First-principles data

[HSE06 on r2SCAN geometries] amorphous phase of InGaZnO₄ (270 K/ps quench), Zn atom (bonded to 4 O; 3.92 Å from the defect) at an O vacancy (charge +2; the missing O was bonded to 2 In and 2 Zn; nearest metals In at 2.2 Å, In at 2.4 Å, Zn at 2.7 Å, Zn at 2.9 Å and Zn at 3.1 Å) (remark: such values missed their lab check; a learned potential made the glass): quadrupole coupling C_Q of ⁶⁷Zn = 30.5 MHz